Computed values

Formula; Symmetry; Case; Functional; Remark; Result
Ti₄Ni₄In₂BiSb; I4̄, tetragonal; under biaxial strain of -1.5% in the (001) plane, other dimensions fixed; HSEsol; without LO-TO splitting; maximum zone-center phonon frequency (no LO-TO splitting) 293 cm-1
HfRh₂Zn; Immm, orthorhombic; -; GGA-PBEsol; -; "a-axis length 4.379 Å; cell length b 4.382 Å; cell length c 6.199 Å; ρ 12.55 g cm⁻³; average nearest-neighbor distance ⟨d_NN⟩ 2.682 Å; average distance from Hf to its 8 nearest neighbors 2.683 Å"